{"formula": "reaction TaCl* → Ta* + Cl* on Si-terminated TaSi2(10-12) precovered with 15.7 Si per nm²", "case": "lateral cell area: 1.53 nm²", "xc": "optB88-vdW//rev-vdW-DF2", "remark": "the same calculation in rev-vdW-DF2 missed its lab check on clean surfaces' barriers; the layer has a lower arrangement that the search missed; the surface itself rearranges; the layer rearranges into a higher form than its reference, and a lower one may exist; the layer is metastable; only an estimate, as no saddle converged", "change in transition-state energy from the clean surface, with both energies relative to the gas [eV]": -1.06}
{"formula": "the reaction Ru(EtCp)(dmpd)* → Ru(EtCp)* + dmpd* on Ru(10-15) precovered with 5.9 CO per nm²", "case": "1.69 nm² cell, dmpd: 2,4-dimethylpentadienyl", "xc": "r²SCAN+rVV10//rev-vdW-DF2", "remark": "the same calculation in rev-vdW-DF2 missed its lab check on clean surfaces' barriers; the barrier may be too high, as the path starts above the reactants' lowest state; the clean surface was searched harder than the layer; only an estimate, as no saddle converged", "change in transition-state energy from the clean surface, with both energies relative to the gas [eV]": 0.64}
{"formula": "surface reaction CH3OH(ads) → CH3O(ads) + H(ads) on Cp-covered Ir(111) (1.9 Cp nm⁻²)", "case": "lateral cell area: 1.61 nm²", "xc": "RPBE//rev-vdW-DF2", "remark": "the layer has a lower arrangement that the search missed; it binds differently on the clean surface; the clean surface's cell may differ in width", "change in transition-state energy from the clean surface, with both energies relative to the gas [eV]": 0.15}
{"formula": "BH3* → BH2* + H* on acac-precovered Rh(111) (1.9 acac/nm²)", "case": "1.57 nm² cell, acac: acetylacetonate", "xc": "r²SCAN+rVV10//rev-vdW-DF2", "remark": "the same calculation in rev-vdW-DF2 missed its lab check on clean surfaces' barriers; the slab's lower magnetic state isn't used; the clean surface's cell may differ in width", "change in transition-state energy from the clean surface, with both energies relative to the gas [eV]": 0.14}